Computed values

r2SCAN with HSE06 band edges run on LaTa/a-HfO2 interface (remark: a learned potential made the glass; doubtful) finished: EF − Ev at the interface = 4.55 eV